{"formula": "Co8Ni2Pt", "sg": "C2/m", "xc": "r2SCAN+rVV10", "remark": "doubtful: it includes the strain energy of another functional's geometry", "energy of mixing from Co8Ni3 and Co8Pt3 in the C2/m structure [meV/atom]": 6.839}